DFT results

Al2InP3 in P3m1, neutral Vac_P center (next to 3 Al and 1 In), 24 atoms per supercell by LAK (remark: doubtful) → total spin moment per cell 1 μB
calcium sulfide in I4/mmm, neutral H_i center, -1.5% biaxial strain in the (001) plane, 32-atom supercell by DFT (PBE) → total spin moment per cell 1 μB, maximum atom-resolved spin moment 0.207 μB
InN3Sc2 in I4/mmm, neutral Vac_Sc center, 30 atoms per supercell by DFT (PBEsol) (remark: doubtful: the moment doesn't fit the electron count, so bands are partly filled on this k-mesh) → total spin moment per cell 1.683 μB, maximum atom-resolved spin moment 0.175 μB
O8Si2TaY in I-4, neutral Vac_Si center (site 1 of 2), 24 atoms per supercell by DFT (PBEsol) → total spin moment per cell 3.999 μB, maximum atom-resolved spin moment 0.569 μB
Zr3GeO8 in I-42m, neutral Zr vacancy (4-fold site), 24-atom cell by DFT (PBEsol) → total spin moment per cell 3.999 μB, maximum atom-resolved spin moment 0.549 μB
Tl2Ga2SSe3 in P3m1, P substituting for Se (site 2 of 3), 16.7% P by r2SCAN+D3(BJ) (remark: doubtful) → total spin moment per cell 0.225 μB, maximum atom-resolved spin moment 0.062 μB
GeSi5N8 in I-4, neutral N vacancy (next to 3 Si), 28-atom cell by PBEsol+D3 → total spin moment per cell 0.958 μB, maximum atom-resolved spin moment 0.286 μB
SbAsO4, N substituting for O (site 3 of 3) in a sheet, 1 in 16 by r2SCAN meta-GGA → total spin moment per cell 1 μB, maximum atom-resolved spin moment 0.605 μB
α-Si3N4 in P31c, neutral N vacancy (site 2 of 4), 28-atom cell by PBEsol+D3 → total spin moment per cell 1 μB, maximum atom-resolved spin moment 0.215 μB
CdZn4Se5 in R3m, Sb substituting for Se (site 3 of 5), 20% Sb by DFT (PBEsol) (remark: doubtful) → total spin moment per cell 0.277 μB, maximum atom-resolved spin moment 0.099 μB
InGa5PSb5 in Pmm2, Si substituting for Ga (site 1 of 5), 10% Si by r2SCAN0 (remark: doubtful) → total spin moment per cell 0.000 μB, maximum atom-resolved spin moment 0.000 μB
AlCoNa2O4 in C2/m, neutral Vac_Co center, 32 atoms per supercell by revPBE → total spin moment per cell 3 μB, maximum atom-resolved spin moment 0.818 μB
GeN4Si2 in Pm, C_N center (site 4 of 8), 6.25% C-doped by DFT (PBEsol) → total spin moment per cell 1 μB, maximum atom-resolved spin moment 0.373 μB
Al7AsP6 in Cm, neutral Vac_Al center (site 4 of 7), 42 atoms per supercell by WC (remark: doubtful) → total spin moment per cell 0.466 μB, maximum atom-resolved spin moment 0.068 μB
cubic double perovskite cesium silver indium bromide, Se_Br center, 8.33% Se-doped by DFT (PBEsol) → total spin moment per cell 1 μB, maximum atom-resolved spin moment 0.354 μB
Sr2MnO4 in I4/mmm, neutral Mn vacancy, 28-atom cell by DFT (PBE) (remark: doubtful) → total spin moment per cell 0.273 μB, maximum atom-resolved spin moment 2.131 μB
AlAs2In5P4 in P3m1, Si_As center (next to 4 In), 1 out of 8 by HSE06+D3(BJ) (remark: doubtful) → total spin moment per cell 0.000 μB, maximum atom-resolved spin moment 0.000 μB
cubic aluminum phosphide, neutral Vac_Al center, 32 atoms per supercell by DFT (PBEsol) (remark: doubtful: the moment doesn't fit the electron count, so bands are partly filled on this k-mesh) → total spin moment per cell 1.889 μB, maximum atom-resolved spin moment 0.140 μB
HfO8Si2Sn in I-4m2, vanadium-on-tin substitution, 1 out of 4 by DFT (PBE) → total spin moment per cell 1 μB, maximum atom-resolved spin moment 0.890 μB
MoS3SeW in P3m1, Cl_S center (site 2 of 3), 16.7% Cl-doped by DFT (PBEsol) (remark: doubtful) → total spin moment per cell 0.065 μB, maximum atom-resolved spin moment 0.040 μB
C2HfSi in P63mc, neutral H_i center, 32-atom supercell, +0.8% in-plane biaxial strain, (0001)-oriented in the ordered crystal's frame by DFT (PBEsol) (remark: doubtful) → total spin moment per cell 0.372 μB, maximum atom-resolved spin moment 0.010 μB
As3In4Sb in Amm2, Si_As center (site 2 of 2), 8.33% Si-doped by DFT (PBE) (remark: doubtful) → total spin moment per cell 0.006 μB, maximum atom-resolved spin moment 0.000 μB
AlGa2N3 in Imm2, neutral Al vacancy, 30-atom cell by mBJ → total spin moment per cell 3 μB, maximum atom-resolved spin moment 0.539 μB
Ge3O8Si in C2, Al_Si center, 1 out of 4 by PBEsol+D3(BJ) → total spin moment per cell 1 μB, maximum atom-resolved spin moment 0.121 μB
O16Si3Sn9 in C222, neutral H_i center, 28 atoms per supercell by DFT (PBEsol) (remark: doubtful) → total spin moment per cell 0.498 μB, maximum atom-resolved spin moment 0.114 μB
GeO4Si in C2221, Al_Si center, 1 out of 4 by DFT (PBEsol) → total spin moment per cell 1 μB, maximum atom-resolved spin moment 0.152 μB
1T-tin diselenide in P-3m1, In_Sn center, 1 out of 9 by r2SCAN+D3(BJ) (remark: doubtful: the moment doesn't fit the electron count, so bands are partly filled on this k-mesh) → total spin moment per cell 0.500 μB, maximum atom-resolved spin moment 0.061 μB
CdGeO6SiZn in R3, Al_Si center, 1 out of 4 by r2SCAN meta-GGA → total spin moment per cell 1 μB, maximum atom-resolved spin moment 0.086 μB
HfS2Se2Sn in P3m1, Bi_Sn center, 1 out of 4 by r2SCAN meta-GGA (remark: doubtful: the moment doesn't fit the electron count, so bands are partly filled on this k-mesh) → total spin moment per cell 0.556 μB, maximum atom-resolved spin moment 0.050 μB
cubic BaTiO3 in Pm-3m, neutral Ba vacancy, 40-atom cell by rSCAN (remark: doubtful) → total spin moment per cell 0.445 μB, maximum atom-resolved spin moment 0.019 μB
MnSbSe2I in C2/m, neutral Mn-on-Sb antisite, 30-atom cell by DFT-LDA → total spin moment per cell 34 μB, maximum atom-resolved spin moment 4.738 μB
CoNi3Al4 in P4/mmm, Rh substituting for Co, 1 in 4 by DFT (PBEsol) (remark: doubtful) → total spin moment per cell 0.360 μB